Simulation summary

KBeP (C2/m) was studied in HSE06, where its theoretical direct gap Eg^dir equals 2.82 eV and its theoretical band gap with SOC equals 2.76 eV. Within HSE06, VPO₄Cl (C2/c) is found to have a theoretical direct gap Eg^dir of 2.70 eV. YBaK₂F₈ (I-4m2) was studied in HSE06, where its theoretical direct gap Eg^dir equals 0.32 eV. HgCdS2 (I-42d) was studied in HSE06, where its theoretical direct gap Eg^dir equals 1.25 eV, its theoretical band gap with SOC equals 1.24 eV and its theoretical spin-orbit-corrected direct band-gap energy equals 1.24 eV. CaB₁₂C₂ (Imma) was studied in r2SCAN, where its theoretical direct gap Eg^dir equals 1.97 eV. C₁₃H₆S₁₂ (P-1) was studied in r2SCAN+rVV10, where its theoretical direct gap Eg^dir equals 1.29 eV. Rb2BaHg2S4 (C2/m) was studied in r2SCAN+rVV10, where its theoretical direct gap Eg^dir equals 1.44 eV and its theoretical band gap with SOC equals 1.41 eV. Within HSE06, Ba2AmRuO6 (Fm-3m) is found to have a theoretical direct gap Eg^dir of 0.30 eV. Within HSE06, C6H12N2O7Te (P-1) is found to have a theoretical direct gap Eg^dir of 4.24 eV, a theoretical band gap with SOC of 4.24 eV and a theoretical spin-orbit-corrected direct band-gap energy of 4.24 eV. C₁₀H₂₂N₄S₂ (P2₁/c) was studied in HSE06, where its theoretical direct gap Eg^dir equals 5.92 eV and its theoretical band gap with SOC equals 5.92 eV. OsMg₂H₆ (Fm-3m) was studied in HSE06, where its theoretical direct gap Eg^dir equals 4.66 eV, its theoretical band gap with SOC equals 4.48 eV and its theoretical spin-orbit-corrected direct band-gap energy equals 4.48 eV. C10H14N3O8P (P-1) was studied in HSE06, where its theoretical direct gap Eg^dir equals 3.02 eV and its theoretical band gap with SOC equals 3.02 eV. Within r2SCAN+rVV10, TlLaIn2Cl6 (R3) is found to have a theoretical direct gap Eg^dir of 3.32 eV and a theoretical band gap with SOC of 3.04 eV. Within HSE06, Cs2PbF6 (P-3m1) is found to have a theoretical direct gap Eg^dir of 5.80 eV, a theoretical band gap with SOC of 5.77 eV and a theoretical spin-orbit-corrected direct band-gap energy of 5.77 eV. Within GW (G0W0@r2SCAN), Sn₂Ru₃Ta₂ (R3m) is found to have a theoretical direct gap Eg^dir of 1.25 eV, a quasi-particle pole strength at the valence band top of 0.77, a spectral weight of the quasiparticle peak at the CBM of 0.77, a theoretical band gap with SOC of 0.56 eV and a theoretical spin-orbit-corrected direct band-gap energy of 1.16 eV. C₈H₄N₂O₂ (P2₁/c) was studied in HSE06, where its theoretical direct gap Eg^dir equals 4.00 eV and its theoretical band gap with SOC equals 3.96 eV.